First-principles data

## OsLaSi3 (I4mm, #107), ε_biax = -2% in the (001) plane
GGA-PBEsol results
lowest optical phonon at the zone centre (negative if imaginary): 126.3 cm⁻¹

## TiHfC2 (R-3m)
MACE-MPA-0 (machine-learned potential) results
lowest optical phonon at the zone centre (negative if imaginary): 179.1 cm⁻¹